DFT results

| compound | symmetry | method | energy of formation [eV/atom] | expt. |
|---|---|---|---|---|
| α-Ta2C | P-3m1 | RPBE | -0.6 | formation enthalpy = -208.4 kJ/mol (298.15 K) |
| α-ThSi2-type LaSi2 | - | LDA | -0.7 | formation enthalpy = -44.4 kcal/mol (298 K) |